{"compound": "molybdenum trioxide", "space_group": "I23, #197", "method": "DFT-r2SCAN", "crystal density [g/cm3]": 4.47, "formation energy ΔE_cp relative to the most competing phases [meV per atom]": -31, "cohesive energy per atom [eV/atom]": 5.61, "observed": "MoO3 (orthorhombic layer structure, Pbnm, Pnma): density = 4.709 g/cm³ (298 K, from lattice parameters); MoO3 (rhombic, Pnma): cohesive energy = 5.5367 eV per atom (0 K)"}
{"compound": "ScZr3C3N", "space_group": "R3m", "method": "DFT-r2SCAN", "B_0 [GPa]": 219}